First-principles data

formula	space group	case	method	remark	aluminum-27 nuclear quadrupole coupling eQV_zz/h [MHz]
alpha-Al2O3	R-3c	N on O's site next to N on O's site, charge +1, spin 1/2, about C1 symmetry, nucleus: Al with 5 O at 1.84 to 1.99 Å and 1 N at 1.93 Å, 1.93 Å from the atom with the most spin	PBEsol on HSE06 geometries	the sign means little, as η is near 1	-4.86